{"formula": "rhombohedral ordered GeS0.4Se0.2Te0.4", "sg": "R-3m, rhombohedral", "xc": "BLYP", "remark": "doubtful: it includes the strain energy of another functional's geometry", "enthalpy of formation [eV/atom]": -0.07}
{"formula": "rhombohedral K2InBiI6", "sg": "R3, rhombohedral", "xc": "PET-MAD-S 1.6 (machine-learned potential)", "remark": "without LO-TO splitting", "highest-frequency Γ mode without LO–TO splitting [1/cm]": 110}
{"formula": "cubic Ba2SrScO6", "sg": "Fm-3m, cubic", "xc": "PBEsol", "calculated band gap [eV]": 0.00}
{"formula": "orthorhombic TaNb5P6", "sg": "Amm2, orthorhombic", "case": "-2% biaxial strain in the (100) plane", "xc": "r2SCAN", "longest Nb–neighbour distance in the first coordination sphere [Å]": 2.530, "lattice strain perpendicular to the (100) planes [%]": 1.438}
{"formula": "orthorhombic Zr3Fe2Cu", "sg": "Cmmm, orthorhombic", "case": "+1% biaxial strain in the (001) plane", "xc": "BEEF-vdW", "density of states within about 0.2 eV of the Fermi energy [states/eV per atom]": 0.684}
{"formula": "monoclinic La4GeAsTe2", "sg": "P2/m, monoclinic", "xc": "r²SCAN+rVV10", "V/N [Å³ per atom]": 32.0}
{"formula": "cubic Mn2OsSi", "sg": "F-43m, cubic", "case": "on the lattice of Mn2FeSi", "xc": "r2SCAN", "remark": "doubtful", "density of states within about 0.2 eV of the Fermi energy [states/eV per atom]": 0.296, "mean Fermi speed [10⁵ m/s]": 2.915, "spin polarization near the Fermi level [%]": 98.92, "highest spin magnetic moment among all atomic sites [μ_B]": 2.890}
{"formula": "orthorhombic Ti5Ru6Al", "sg": "Immm, orthorhombic", "xc": "r2SCAN", "density of states within about 0.4 eV of the Fermi energy [states/eV per atom]": 0.310, "shear modulus (VRH average) [GPa]": 117.3, "polycrystalline Young's modulus (Hill) [GPa]": 300.8, "ν (Hill average)": 0.282, "longitudinal wave velocity of the polycrystalline aggregate [km/s]": 6.745, "S-wave velocity of the polycrystalline material [km/s]": 3.717}
{"formula": "tetragonal CeAu4ZnGa", "sg": "P42/mmc, tetragonal", "xc": "LDA", "density of states within about 0.4 eV of the Fermi energy [states/eV per atom]": 1.570, "spin polarization near the Fermi level [%]": 39.66, "highest spin magnetic moment among all atomic sites [μ_B]": 0.505}
{"formula": "La2SnBr2", "sg": "R-3m", "xc": "DD-r²SCANH", "calculated smallest direct gap [eV]": 0.994}
{"formula": "trigonal Co3Pt2", "sg": "P-3m1, trigonal", "case": "-0.75% biaxial strain in the (0001) plane", "xc": "WC", "density of states within about 0.2 eV of the Fermi energy [states/eV per atom]": 0.933, "spin polarization near the Fermi level [%]": -36.70, "highest spin magnetic moment among all atomic sites [μ_B]": 1.857}
{"formula": "tetragonal CsRbPtH4", "sg": "I-4m2, tetragonal", "xc": "MVS", "calculated band gap [eV]": 3.01}
{"formula": "cubic ScB3N4", "sg": "P-43m, cubic", "case": "P-42m order", "xc": "r2SCAN", "V/N [Å³ per atom]": 7.8}
{"formula": "tetragonal NaInSe2", "sg": "I-42d, tetragonal", "xc": "PBEsol", "calculated smallest direct gap [eV]": 1.388}
{"formula": "NbW7", "sg": "P4/mmm", "case": "+1.2% uniaxial strain along [110]", "xc": "PBEsol", "V/N [Å³ per atom]": 16.0}
{"formula": "BaMnAs", "sg": "P4/nmm", "xc": "r²SCAN+D3(BJ)", "remark": "doubtful: it includes the strain energy of another functional's geometry", "enthalpy of formation [eV/atom]": -0.65}
{"formula": "tetragonal La2Rh4FeBi3", "sg": "P-4m2, tetragonal", "xc": "PBEsol", "remark": "not the ground state", "V/N [Å³ per atom]": 21.4}
{"formula": "trigonal ordered Hf0.5Ti0.5SeTe", "sg": "P3m1, trigonal", "xc": "r²SCAN+D3(BJ)", "lattice parameter a [Å]": 3.749, "unit-cell edge length c [Å]": 25.79, "density [g/cm^3]": 6.766, "average nearest-neighbor distance [Å]": 2.694}
{"formula": "trigonal Tl2Se", "sg": "P-3m1, trigonal", "case": "on the lattice of In2Se", "xc": "MACE-MPA-0 (machine-learned potential)", "bulk modulus B0 [GPa]": 37}
{"formula": "monoclinic C4H3N3", "sg": "Pc, monoclinic", "case": "+4.5% uniaxial strain along [001]", "xc": "rVV10", "remark": "doubtful", "conduction-band effective mass [m_0]": 3.01}
{"formula": "ZnNiPd6", "sg": "P4/mmm", "xc": "r2SCAN", "magnetic moment [μ_B/atom]": 0.29}
{"formula": "Sr2LaFe3O9", "sg": "P-3m1", "case": "+0.5% biaxial strain in the (0001) plane", "xc": "PBEsol", "V/N [Å³ per atom]": 11.0}
{"formula": "tetragonal Ta6VCrMn8", "sg": "I4/mmm, tetragonal", "xc": "PBEsol", "V/N [Å³ per atom]": 13.2}
{"formula": "tetragonal Ta2Co2Al", "sg": "P4/mbm, tetragonal", "case": "+3% biaxial strain in the (001) plane, other dimensions held", "xc": "PET-OMat-S (machine-learned potential)", "strain energy [meV atom⁻¹]": 31.68, "average in-plane stress (tensile positive) [GPa]": 11.05}
{"formula": "TiCl3", "case": "sheet, +1% uniaxial strain along a shortest lattice vector", "xc": "WC", "density of states within about 0.2 eV of the Fermi energy [states/eV per atom]": 0.834, "spin polarization near the Fermi level [%]": 99.72, "highest spin magnetic moment among all atomic sites [μ_B]": 0.761}
{"formula": "hexagonal Hf6MnAsP", "sg": "P-6, hexagonal", "case": "spins ferromagnetic", "xc": "optPBE-vdW", "remark": "doubtful: it includes the strain energy of another functional's geometry", "enthalpy of formation [eV/atom]": -0.60}
{"formula": "cubic TiCo", "sg": "Pm-3m, cubic", "case": "-3.6% uniaxial strain along [111]", "xc": "PBEsol", "strain energy [meV atom⁻¹]": 10.42, "uniaxial stress (tension positive) [GPa]": -7.232}
{"formula": "monoclinic Ru2CuAl6", "sg": "C2/m, monoclinic", "case": "at 5 GPa", "xc": "AM05", "calculated band gap [eV]": 0.00}
{"formula": "cubic V7Ir", "sg": "Im-3m, cubic", "xc": "PET-OMAD-S (machine-learned potential)", "longitudinal wave velocity of the polycrystalline aggregate [km/s]": 5.708, "S-wave velocity of the polycrystalline material [km/s]": 2.652, "Debye temperature from elastic constants [K]": 378.4}
{"formula": "monoclinic HgN6", "sg": "P21/c, monoclinic", "xc": "HSE06+D3(BJ)", "calculated band gap [eV]": 3.43}
{"formula": "tetragonal ordered BaMg0.75Cd0.25", "sg": "P4/mmm, tetragonal", "xc": "PBEsol", "density of states within about 0.2 eV of the Fermi energy [states/eV per atom]": 0.807, "shear modulus (VRH average) [GPa]": 10.95, "polycrystalline Young's modulus (Hill) [GPa]": 27.58, "C11 [GPa]": 25.62, "C12 [GPa]": 15.57, "C13 [GPa]": 16.26}
{"formula": "trigonal PbCa2CuSi2O8", "sg": "P-3m1, trigonal", "xc": "BLYP", "remark": "doubtful: the run may have ended in a false, metastable or unconverged electronic or spin state", "magnetic moment [μ_B/atom]": 0.00}